Computed values

cubic platinum [No. 225], ledge along [011] on the (100)-oriented surface, obtained from the unreconstructed stepped (11 $\bar{1}$ 1) surface with single-layer steps and 15.2 Å terraces
functional: PBEsol
remark: rough, as it depends on the slab's thickness; such dipoles came out smaller than the few measured ones
step dipole moment per repeat unit (positive when it reduces the work function): 0.041 D